Simulation summary

Task: estimate the HSE06 result for SnICl (space group Pnma, no. 62) (carriers: electrons).
Answer: HSE06 electron effective mass along the lightest direction 0.26 mₑ, m_e* (HSE06, heaviest direction) 2.39 mₑ, assured electron density-of-states effective mass (HSE06) 1.41 mₑ, HSE06 Fermi surface complexity factor for electrons 4.4, assured n-type complexity factor calculated with the HSE06 hybrid functional 4.4 and min[E_CB2(k) − E_CB1(k)] for k near the CBM (HSE06) 0.00 eV